Compound & Space group & Case & Method & Calculated widest gap near the Fermi level [eV] & Calculated gap between filled and empty levels [eV] \\
\hline
GeMg$_2$O$_6$Si & Cm & neutral interstitial O ($\mathrm{O_{i}}$), 30-atom cell & HSE06@PBE & 5.108 & 5.108 \\